Calculations on knock-on displacement of Tl in GaAs at a strain of −1.7% with PBEsol with the dimer method yield an activation barrier for pair recombination of 0.184 eV.